Simulation summary

We ran ωB97M-V//ωB97X-D3(BJ) on the gas-phase ion-pair formation e⁻ + SiCl3(NEtMe) → SiCl2(NEtMe)⁺ + Cl⁻ + e⁻ (remark: not checked against measurements) and found that its thermochemical threshold energy at 0 K is 7.72 eV.

We ran r2SCAN meta-GGA on an O atom (bonded to 1 In, 2 Ga and 1 Zn; to 1 In and 2 Ga without the defect; 3.91 Å from the defect) at an O vacancy holding one H (charge +1; as H on metal; the missing O was bonded to 1 Ga and 2 Zn; nearest metals Ga at 1.7 Å, Zn at 2.2 Å, Zn at 2.3 Å, Ga at 3.2 Å and Ga at 3.4 Å) in InGaZnO4 in the amorphous state (remark: such values missed their lab check; a learned potential made the glass) and found that its quadrupole coupling C_Q of ¹⁷O is -3.22 MHz and its field-gradient asymmetry η is 0.25.

When tBuOH adsorbed on α-cristobalite SiO2(101) with 4.9 single silanols per nm² (coverage 0.61 per nm², intact) is calculated with RPBE-D3//r²SCAN+rVV10 (remark: the same calculation in r2SCAN+rVV10 missed its lab check), the adsorption energy (negative if bound) is -0.82 eV.

We ran optB88-vdW//r²SCAN+rVV10 on MoCl5 adsorbed on a full inhibitor layer of acetylacetone (enol) (bound by Hacac → C5H7O2* + ½ H2; 2.7 per nm²) on bare Cu(111) slab (1.48 nm² of surface per supercell) (remark: not checked against measurements; the inhibitors move aside, over an unknown barrier) and found that its molecular adsorption energy (negative if bound) is -3.10 eV.

When the gas-phase dissociative ionization e⁻ + Mo(iPrCp)2H2 → Mo(iPrCp)H2 + iPrCp⁺ (rearranged) + 2 e⁻ is calculated with r²SCAN-D4//ωB97X-D3(BJ) (remark: not checked against measurements), the thermochemical threshold energy at 0 K is 11.81 eV.

We ran r2SCAN meta-GGA on an additional C atom in a-Ta36Si14N50 (mean over sampled cells, zero-point vibrations neglected) (remark: not checked against measurements; the glass itself settled at a site, which makes this unsure; a learned potential made the glass) and found that its solution energy at the most stable site (per atom, from diamond) is 0.10 eV.

When the gas-phase dissociation AlH2(iBu) → AlH(iBu) + H is calculated with CCSD(T)//ωB97X-D3(BJ) (remark: not checked against measurements), the bond dissociation energy at 0 K is 3.60 eV.

We ran r²SCAN+SOC + Boltzmann transport with a constant mean free path on Ir3Ge7 (Im-3m) (r2SCAN structure) (remark: the same calculation in r2SCAN missed its lab check) and found that its ordinary weak-field Hall coefficient at 295 K (negative if electron-like) is 81.0 ×10⁻¹⁰ m³/C.

We ran DFT (PBEsol) on wurtzite AlN with Y on 8.33% of the cation sites, with the dopants filling whole columns along c (stress-free, Al44Y4N48 cell, single domain) (remark: not checked against measurements) and found that its elastic constant C11 is 337 GPa, its elastic constant C12 is 138 GPa, its elastic constant C13 is 109 GPa, its elastic constant C33 is 325 GPa and its elastic constant C44 is 99 GPa.

When Cl⁻ formation from gaseous MoO2Cl(OH) by electron-induced ion-pair dissociation, leaving MoO2(OH)⁺ is calculated with ωB97M-V//ωB97X-D3(BJ) (remark: not checked against measurements), the thermochemical threshold energy at 0 K is 9.64 eV.

We ran PBE0-D3(BJ) on gaseous TiF3 and found that its dipole moment is 0.00 D, its HOMO energy is -7.24 eV, its calculated HOMO-LUMO gap is 4.79 eV, its zero-point energy is 15.9 kJ/mol, its standard entropy at 298 K is 301 J/(mol K) and its harmonic wavenumber of the strongest infrared band is 767 cm-1.

We ran PBEsol at r²SCAN's lattice on Mg on Si's site in 4H-SiC (P63mc) (4H polytype, charge -2, C3v symmetry, local vibrational mode: the highest of 4, mostly of atoms other than the defect's Mg, 2-fold degenerate) (remark: may lie within the host's longitudinal optical band) and found that its harmonic wavenumber is 952 cm-1.

When a layer of F adatoms on the Ni-terminated (100) face of delta-phase Ni2Si (axes b < a < c) (slab area 1.05 × 10⁻¹⁴ cm² per cell) is calculated with rev-vdW-DF2 (remark: the surface itself rearranges), the work function (11.5 per nm²) is 6.49 eV and the mean Bader charge per adsorbate (11.5 per nm²) is -0.83 e.

When an In atom (bonded to 5 O; to 6 O without the defect; 2.43 Å from the defect) at an O vacancy (charge +2; the missing O was bonded to 3 In and 1 Zn; nearest metals In at 2.1 Å, In at 2.4 Å, Zn at 2.5 Å, In at 2.8 Å and Zn at 3.1 Å) in amorphous In-Ga-Zn oxide (In:Ga:Zn = 2:1:1) is calculated with LAK on r²SCAN geometries (remark: such values missed their lab check, which had only other elements; a learned potential made the glass; includes a lasting rearrangement of the glass; the sign means little, as η is near 1), the quadrupole coupling C_Q of ¹¹⁵In is 318 MHz.

When the aqueous cleavage of the Si-Si bond of Si(OH)3-SiH3 (a cluster model of silicon) by water (2 further explicit waters, in pure water, associative path) is calculated with LC-ωPBE-D3(BJ)/SMD//B3LYP-D4 (remark: this method missed its lab check), the Gibbs energy barrier at 25 °C (largest rise from the reactants or any minimum reached first) is 111.1 kJ/mol and the log10 of the Eyring rate per bond in s⁻¹ (25 °C, in pure water) is -6.7.

When AlH3 adsorbed on the Al/Ni termination of NiAl(110) is calculated with RPBE//rev-vdW-DF2 (remark: the same calculation in rev-vdW-DF2 missed its lab check on binding energies), the harmonic free energy of adsorption at 10 Pa (200 °C) is -0.39 eV, the harmonic free energy of adsorption at 10 Pa (300 °C) is -0.14 eV and the harmonic free energy of adsorption at 10 Pa (400 °C) is 0.10 eV.